Calculated properties

PBEsol+SOC run on Ni₂CoRu(11-20) surface (R-3m, No. 166), film thickness 7.6 Å finished: near-Fermi-level density of states (DOS, window half-width ≈ 0.2 eV) = 1.571 states/eV per atom, largest single-site spin moment (m_max) = 1.883 μ_B, maximum absolute local orbital moment = 0.088 μ_B